Simulation summary

crystal & functional & E$_{form}$ vs. the atom in crystalline Si [eV] & E$_{mig}$ [eV] \\
\hline
Si hopping along Si⁴⁺-O-Si⁴⁺ in amorphous SiO2, model G (across 1: Si-O-Si 117°) & PET-MAD (a learned potential) & 3.63 & 1.32 \\